DFT results

crystal	symmetry	theory	result
RbNaReH₉	Pnma, No. 62	r2SCAN	distance to the next valence band 0.00 eV
MgIn₆Cl₈	R3̄, No. 148	HSE06	computed least direct gap 3.12 eV; computed band gap with spin-orbit coupling 3.07 eV
Mg3Ni3MnO8	R-3m	r²SCAN+U	elastic constant (C11) 312 GPa; elastic constant (C12) 104 GPa; elastic constant (C13) 93.2 GPa; elastic constant (C33) 305 GPa; elastic constant (C44) 103 GPa; elastic constant (C14) 2.4 GPa
Ca3MgZn3	P21/m	r2SCAN	volume 27.2 Å³ per atom
La4RuSn2	C2/m	r2SCAN	formation energy -0.68 eV per atom
MnCrTe₃	R3̄, No. 148	r²SCAN+rVV10	mean Bader charge (Mn) 0.95 e; mean Bader charge (Cr) 0.97 e; mean Bader charge (Te) -0.64 e
V₃AlB₄	Pmmm, No. 47	r2SCAN	electrons per atom (filled shells, V 3d) 4.0; band centre from the Fermi level (filled shells, V 3d) -2.56 eV; electrons per atom (filled shells, Al 3p) 2.2; band centre from the Fermi level (filled shells, Al 3p) -4.02 eV; electrons per atom (filled shells, B 2p) 2.6; band centre from the Fermi level (filled shells, B 2p) -5.42 eV
MgPt5Zn4	P4/mmm	r2SCAN	field gradient Vzz (Mg) -0.86 ×10²¹ V/m²; field gradient's asymmetry (Mg) 0.00; quadrupole coupling size (Mg) 4.16 MHz; highest NQR line (Mg) 1.25 MHz